{"formula": "SrNiCu2", "sg": "R-3m", "xc": "DFT-r2SCAN", "volume-specific absorption cross-section σ_abs/V of a small sphere in H₂O (400–700 nm) [μm²/μm³]": 20, "volume-specific absorption cross-section σ_abs/V of a small sphere in H₂O (700–1350 nm) [μm²/μm³]": 7.1}
{"formula": "Re3B", "sg": "Cmcm", "xc": "DFT-r2SCAN", "volume-specific absorption cross-section σ_abs/V of a small sphere in H₂O (400–700 nm) [μm²/μm³]": 10, "volume-specific absorption cross-section σ_abs/V of a small sphere in H₂O (700–1350 nm) [μm²/μm³]": 3.7}
{"formula": "Ca2Cu2Ga3", "sg": "C2/m", "xc": "DFT-r2SCAN", "volume-specific absorption cross-section σ_abs/V of a small sphere in H₂O (400–700 nm) [μm²/μm³]": 18, "volume-specific absorption cross-section σ_abs/V of a small sphere in H₂O (700–1350 nm) [μm²/μm³]": 5.5}
{"formula": "LaMgPd2Ge2", "sg": "P-3m1", "xc": "DFT-r2SCAN", "volume-specific absorption cross-section σ_abs/V of a small sphere in H₂O (400–700 nm) [μm²/μm³]": 24, "volume-specific absorption cross-section σ_abs/V of a small sphere in H₂O (700–1350 nm) [μm²/μm³]": 7.9}
{"formula": "Y4Rh2InGe4", "sg": "C2/m", "xc": "DFT-r2SCAN", "volume-specific absorption cross-section σ_abs/V of a small sphere in H₂O (400–700 nm) [μm²/μm³]": 13, "volume-specific absorption cross-section σ_abs/V of a small sphere in H₂O (700–1350 nm) [μm²/μm³]": 4.8}
{"formula": "Mg4RhAg2", "sg": "R-3m", "xc": "DFT-r2SCAN", "volume-specific absorption cross-section σ_abs/V of a small sphere in H₂O (400–700 nm) [μm²/μm³]": 22, "volume-specific absorption cross-section σ_abs/V of a small sphere in H₂O (700–1350 nm) [μm²/μm³]": 5.3}
{"formula": "PtAlGe", "sg": "F-43m", "xc": "DFT-r2SCAN", "volume-specific absorption cross-section σ_abs/V of a small sphere in H₂O (400–700 nm) [μm²/μm³]": 23, "volume-specific absorption cross-section σ_abs/V of a small sphere in H₂O (700–1350 nm) [μm²/μm³]": 6.0}
{"formula": "Sr2Pd3InGe4", "sg": "P-4m2", "xc": "DFT-r2SCAN", "volume-specific absorption cross-section σ_abs/V of a small sphere in H₂O (400–700 nm) [μm²/μm³]": 25, "volume-specific absorption cross-section σ_abs/V of a small sphere in H₂O (700–1350 nm) [μm²/μm³]": 6.5}
{"formula": "Sr2PdCu4Sb3", "sg": "P-4m2", "xc": "DFT-r2SCAN", "volume-specific absorption cross-section σ_abs/V of a small sphere in H₂O (400–700 nm) [μm²/μm³]": 16, "volume-specific absorption cross-section σ_abs/V of a small sphere in H₂O (700–1350 nm) [μm²/μm³]": 8.0}
{"formula": "Y3Pt2Al9", "sg": "Immm", "xc": "DFT-r2SCAN", "volume-specific absorption cross-section σ_abs/V of a small sphere in H₂O (400–700 nm) [μm²/μm³]": 13, "volume-specific absorption cross-section σ_abs/V of a small sphere in H₂O (700–1350 nm) [μm²/μm³]": 4.7}
{"formula": "Hf4AuGaC2", "sg": "P-6m2", "xc": "DFT-r2SCAN", "volume-specific absorption cross-section σ_abs/V of a small sphere in H₂O (400–700 nm) [μm²/μm³]": 17, "volume-specific absorption cross-section σ_abs/V of a small sphere in H₂O (700–1350 nm) [μm²/μm³]": 6.4}
{"formula": "BaCuAgSb2", "sg": "I-4m2", "xc": "r2SCAN+rVV10", "volume-specific absorption cross-section σ_abs/V of a small sphere in H₂O (400–700 nm) [μm²/μm³]": 15, "volume-specific absorption cross-section σ_abs/V of a small sphere in H₂O (700–1350 nm) [μm²/μm³]": 3.9}
{"formula": "Pd3PtGa", "sg": "Pnma", "xc": "DFT-r2SCAN", "volume-specific absorption cross-section σ_abs/V of a small sphere in H₂O (400–700 nm) [μm²/μm³]": 17, "volume-specific absorption cross-section σ_abs/V of a small sphere in H₂O (700–1350 nm) [μm²/μm³]": 4.2}
{"formula": "Y6PdTe5", "sg": "C2/m", "xc": "r2SCAN+rVV10", "volume-specific absorption cross-section σ_abs/V of a small sphere in H₂O (400–700 nm) [μm²/μm³]": 15, "volume-specific absorption cross-section σ_abs/V of a small sphere in H₂O (700–1350 nm) [μm²/μm³]": 12}
{"formula": "BaMgAuSn2", "sg": "I-4m2", "xc": "DFT-r2SCAN", "volume-specific absorption cross-section σ_abs/V of a small sphere in H₂O (400–700 nm) [μm²/μm³]": 14, "volume-specific absorption cross-section σ_abs/V of a small sphere in H₂O (700–1350 nm) [μm²/μm³]": 7.3}
{"formula": "La2AuZn16", "sg": "R3m", "xc": "DFT-r2SCAN", "volume-specific absorption cross-section σ_abs/V of a small sphere in H₂O (400–700 nm) [μm²/μm³]": 12, "volume-specific absorption cross-section σ_abs/V of a small sphere in H₂O (700–1350 nm) [μm²/μm³]": 3.8}